molybdenum nitride MoN (space group P6$_3$/mmc), -0.8% biaxial strain in the (0001) plane | TPSS | density of states within about 0.2 eV of the Fermi energy 0.358 states/eV per atom
SiC (space group R3m), at 6 GPa | DFT (PBEsol) | density of states within about 0.2 eV of the Fermi energy 0.154 states/eV per atom